gaseous GeMe3(NH2), name: aminotrimethylgermane by ωB97X-D3(BJ) => center-to-ligand d_min(Ge–C) 1.947 Å, longest centre–ligand distance r_max(Ge–C) 1.957 Å, Ge-N internuclear distance 1.853 Å, smallest ∠(C–Ge–C) 110 degrees, max. bond angle C-Ge-C 112 degrees, smallest C–Ge–N bond angle 106 degrees
gaseous AlH2(iPr), name: dihydrido(isopropyl)aluminium by r2SCAN-D4//ωB97X-D3(BJ) (remark: this method's mean absolute error is over its lab check's limit) => IP_vert 9.03 eV
amorphous oxide with a metal composition of In:Ga:Zn = 3:1:1, O atom (bonded to 3 In; 2.94 Å from the defect) at an O vacancy (charge +2; the missing O was bonded to 3 In; nearest metals In at 2.2 Å, In at 2.2 Å, In at 2.7 Å, In at 3.4 Å and In at 3.6 Å) by r²SCAN (remark: not checked against measurements; a learned potential made the glass; includes a lasting rearrangement of the glass; without the cell's charged background, about 0.2 eV higher per unit of positive charge; with the core hole its sign may differ) => ΔEB(O 1s, initial state) with respect to the pristine-film O average -0.48 eV, O 1s binding energy shift without final-state effects, relative to the same atom in the absence of the defect 0.18 eV
zinc-blende SiGe, Ge-site vacancy adjacent to an interstitial F atom, chemically ordered alloy, most stable configuration at every charge state by DD-r2SCAN (remark: the spin is unsure; not checked against measurements) => V_rel (q = -1, EF = VBM) -2.0 Å3, relaxation volume ΔV_rel of the -1 charge state, Fermi energy at the conduction band edge 0.6 Å3, (dE_f/dε_∥)_min over orientations, (001) biaxial strain, tension positive, q = -1, EF = E_VBM 9 meV/%, max. slope of formation energy vs. (001) biaxial tensile strain across orientational variants of the defect, q = -1, EF = VBM 17 meV/%, lowest slope of formation energy vs. tensile strain among defect orientations, uniaxial stress along [110], charge -1, Fermi level at the valence band maximum -31 meV/%, formation energy change per unit tensile strain under [110] uniaxial stress, highest value over orientations, q = -1, EF at the valence band maximum 43 meV/%